Simulation summary

When Ga₄V₅ [I4/mmm, No. 139] is calculated with r²SCAN, the saturation magnetization is 0.086 T and the spin polarization at E_F is 50 %.

We ran r²SCAN on CrPt2Au [P4/mmm] and found that its saturation magnetization is 0.64 T and its spin polarization at E_F is 64 %.

We ran r²SCAN on europium carbodiimide (EuCN₂) [Pnma, No. 62] and found that its saturation magnetization is 1.27 T.

We ran r²SCAN on Cd₁₁Eu [I4₁/amd, No. 141] and found that its saturation magnetization is 0.30 T and its spin polarization at E_F is 8 %.

We ran r²SCAN on Ag₂MnPd₉ [P4/mmm, No. 123] and found that its saturation magnetization is 0.40 T and its spin polarization at E_F is -28 %.

When La2Co5AlB2 [P4/mbm] is calculated with r²SCAN, the saturation magnetization is 0.059 T and the spin polarization at E_F is 8 %.

We ran r²SCAN on Ni₉Y₂Zr [R3̄m, No. 166] and found that its saturation magnetization is 0.11 T and its spin polarization at E_F is -48 %.

We ran r²SCAN on ScY₅ [Cmmm, No. 65] and found that its saturation magnetization is 0.080 T and its spin polarization at E_F is 48 %.

When Fe₄Ni₇Pd [P1̄, No. 2] is calculated with r²SCAN, the saturation magnetization is 1.47 T and the spin polarization at E_F is -63 %.

When FrEuCl3 [P4/mbm] is calculated with r2SCAN+rVV10, the saturation magnetization is 0.47 T.

We ran r²SCAN on Sc5InGa2 [I4/mcm] and found that its saturation magnetization is 0.086 T and its spin polarization at E_F is 14 %.

We ran r²SCAN on C₂La₉Sn₃ [P3̄m1, No. 164] and found that its saturation magnetization is 0.049 T and its spin polarization at E_F is 1 %.